Simulation summary

With DFT (LDA), we obtain for CaIn2I4 (C2/m) a transverse speed of sound in a polycrystal of 1.186 km/s and an elastic Debye temperature of 119.6 K.